First-principles data

* clean Mo(110), reaction imidazole → C3H3N2* + H* (by C-H scission), 1.12 nm² cell: r²SCAN+rVV10 (remark: not checked against measurements) reaction energy with the products still adsorbed and the surface annealed, referenced to the separated reactants -3.24 eV
* amorphous SiO2 surface bearing 4.1 OH groups per nm², reaction [C4H9O3P]H* + Mo(NtBu)2(NMe2)2 → [C4H9O3P]Mo(NtBu)2(NMe2)* + HNMe2 (Mo(NtBu)2(NMe2)2 = bis(tert-butylimido)bis(dimethylamido)molybdenum) at a full inhibitor layer of butylphosphonic acid (bound by BuPO3H2 + OH* → PC4H10O3* + H2O; 3.4 per nm²), less one molecule per cell,, 1.45 nm² cell: rev-vdW-DF2//r²SCAN+rVV10 (remark: not checked against measurements; a chelated product may be lower; one patch of a glass that a learned potential made; the slab has a lower form) E(adsorbed products) − E(separated reactants) -1.60 eV, overall energy change of reaction from isolated reactants to isolated products -0.38 eV